We ran LAK on r²SCAN geometries on the 48 In atoms in amorphous indium gallium zinc oxide with an atomic ratio of In:Ga:Zn = 4:1:1 (undefected host, quenched structure no. 6) (remark: such values missed their lab check, which had only other elements; a learned potential made the glass) and found that its overall mean magnitude of the ¹¹⁵In NMR quadrupolar coupling C_Q is 211 MHz, its average absolute nuclear quadrupole coupling constant (C_Q) of ¹¹⁵In for the 18 sites with 5-fold oxygen coordination is 251 MHz and its average absolute nuclear quadrupole coupling constant (C_Q) of ¹¹⁵In for the 27 sites with 6-fold oxygen coordination is 182 MHz.
When wurtzite GaN alloyed with Mg and Zr at 8.33% and 8.33% of the cation sites, respectively ((0001) epitaxial film, -2% biaxial strain, alloy modeled by one Ga$_{40}$Mg$_{4}$Zr$_{4}$N$_{48}$ SQS, polarization reversal of 48 formula units along the lowest path found without constraints) is calculated with LDA (remark: not checked against measurements), the polarization reversal barrier is 112.2 meV per formula unit.
We ran RPBE on r²SCAN geometries on a substitutional Cd impurity at the Si site in CoSi$_{2}$ (No. 225) (chemical potentials bounded by the elemental phases or spontaneous vacancy formation, competing compounds not considered) (remark: not checked against measurements) and found that its heat of solution of bulk cadmium at the Co-rich limit is 1.89 eV and its heat of solution of bulk cadmium at the Si-rich limit is 2.51 eV.
We ran DLPNO-CCSD(T)/CBS//B3LYP-D4 plus ωB97M-V/SMD solvation on the aqueous-phase hydrolysis of the Si-O linkage by water in the SiH$_{2}$(GeH$_{3}$)-OH cluster representing SiGe (in neat water with 3 additional explicit waters, associative route) (remark: this method missed its lab check) and found that its relative Gibbs energy of the pre-reactive complex (25 °C, separated reactants as zero) is 17.6 kJ mol⁻¹, its Gibbs free energy change for forming the intermediate adduct from the separated reactants at 25 °C is 100.4 kJ mol⁻¹ and its ΔG(separated reactants → product complex) at 25 °C is 16.5 kJ mol⁻¹.
We ran r2SCAN on a complex of the vacancy and Nb at a substitutional site in W (No. 229) (most stable configuration on the diffusion path) (remark: the same calculation in PBEsol missed its lab check) and found that its P$_{min}$, lowest principal value of the elastic dipole tensor P$_{ij}$ (P > 0 for expansion) is -8.7 eV, its intermediate eigenvalue of the elastic dipole tensor (positive for lattice expansion) is -6.6 eV and its elastic dipole tensor, max. principal value (> 0 for expansion) is -6.6 eV.
When the band of the antisymmetric deformation of CH3 bonded to C (mixed with the scissor of CH2 bonded to two C; 2 modes per cell) at the reacting site after the step O-H* + Si(nPr)Cl3 → O-Si(nPr)Cl2* + HCl on hydroxyl-terminated monoclinic HfO$_{2}$($\bar{1}$11) with 2.3 terminal and 2.3 bridged OH per nm² (1.3 nm² surface cell) is calculated with r²SCAN+rVV10 (remark: not checked against measurements; the product may have lower forms), the per-cell infrared absorption intensity for light polarized normal to the surface is 0.8 km/mol.
We ran RPBE on r²SCAN geometries on amorphous Ru$_{72}$B$_{28}$ with one added Au atom (largest interstitial voids as initial sites, relaxed, arithmetic mean over sites) (remark: not checked against measurements; a learned potential made the glass) and found that its heat of solution relative to bulk Au is 1.82 eV.
We ran harmonic transition-state theory on r²SCAN+rVV10//rev-vdW-DF2 on SiH$_{3}$CH$_{3}$(ads) → SiH$_{2}$CH$_{3}$(ads) + H(ads) on Mo$_{3}$Si(110) (Si termination, I precoverage 5.9 nm⁻²) (supercell area of 1.35 nm²) (remark: the same calculation in rev-vdW-DF2 missed its lab check on clean surfaces' barriers; the layer rearranges into a higher form than its reference, and a lower one may exist; getting through the layer probably has a higher barrier) and found that its log10 of the forward rate constant in s⁻¹ at 200 °C is 7.3, its log10 of the forward rate constant in s⁻¹ at 300 °C is 7.8, its log10 of the forward rate constant in s⁻¹ at 400 °C is 8.2, its log10 of the site-normalized backward rate constant in s⁻¹ at unit coverages, 300 °C is 11.3 and its common logarithm of the reaction probability per surface collision from the gas phase at 300 °C, layer blocking not included is -5.1.